Computed values

Within r2SCAN+SOC, Mo_Ti in B11 AuTi in P4/nmm (1 of 16 replaced) is found to have a density of states within about 0.4 eV of the Fermi energy of 0.558 states/eV per atom.
Li_Zn in CuNb₂Zn₃ in P6₃/mmc (1 of 18 replaced) was studied in HSE03, where its density of states within about 0.4 eV of the Fermi energy equals 0.736 states/eV per atom.
Within r2SCAN+SOC, a neutral As-on-Te antisite in La2AsTe in P4/mmm (32-atom cell) is found to have a density of states within about 0.4 eV of the Fermi energy of 0.407 states/eV per atom.
Within r2SCAN+rVV10, NiRh₅Ta₂ in Pbam is found to have a density of states within about 0.4 eV of the Fermi energy of 0.606 states/eV per atom.
HfHgLi₄ in C2/m was studied in DFT (PBEsol), where its density of states within about 0.4 eV of the Fermi energy equals 0.587 states/eV per atom, its isotropic shear modulus μ (Hill approximation) equals 13.11 GPa, its VRH-averaged elastic modulus E equals 34.67 GPa, its highest Γ-point phonon frequency of the simulation cell equals 392.9 cm⁻¹, its νH equals 0.322 and its polycrystalline longitudinal elastic wave velocity vl equals 2.834 km/s.
CdHf₂MgPt₃ in Pm was studied in r2SCAN+SOC, where its density of states within about 0.4 eV of the Fermi energy equals 0.357 states/eV per atom.
Within DFT (r2SCAN), GdNiO₃ in R3̄c (remark: doubtful) is found to have a density of states within about 0.4 eV of the Fermi energy of 0.112 states/eV per atom.
AgCu₂Mg in I4̄m2 was studied in DFT (r2SCAN), where its density of states within about 0.4 eV of the Fermi energy equals 0.282 states/eV per atom.
C₄MoTa₂W in P3m1 was studied in DFT (r2SCAN), where its density of states within about 0.4 eV of the Fermi energy equals 0.465 states/eV per atom.
A neutral Ni vacancy (site 1 of 2) in WCoNi2 in I-4m2 (32-atom cell) was studied in r2SCAN-L, where its density of states within about 0.4 eV of the Fermi energy equals 0.775 states/eV per atom.
Within HLE17, Pb_Mg in AlMg₂Pd₅ in Pbam (1 of 8 replaced) is found to have a density of states within about 0.4 eV of the Fermi energy of 0.260 states/eV per atom.
Se_Te in As₃TeY₄ in Pmmm (1 of 4 replaced) was studied in HSE12s, where its density of states within about 0.4 eV of the Fermi energy equals 0.211 states/eV per atom.
Within MVS, CoCrRu₂ in P4/mmm (remark: doubtful) is found to have a density of states within about 0.4 eV of the Fermi energy of 1.045 states/eV per atom, a spin polarization ratio near the Fermi energy of -18.06 % and a largest local magnetic moment (spin contribution) of 2.984 Bohr magnetons.
Within DFT (r2SCAN), Cu substituting for Ag in AgGa2Al5 in C2/m (1 in 4) is found to have a density of states within about 0.4 eV of the Fermi energy of 0.318 states/eV per atom.
MoN in P6₃/mmc was studied in DFT (PBEsol), where its density of states within about 0.4 eV of the Fermi energy equals 0.435 states/eV per atom.
Re_Co in gamma′-Co₃Ti (8.33% Re-doped) was studied in DFT (PBEsol), where its density of states within about 0.4 eV of the Fermi energy equals 1.195 states/eV per atom, its total spin magnetic moment of the cell equals 0.012 Bohr magnetons and its largest local magnetic moment (spin contribution) equals 0.005 Bohr magnetons.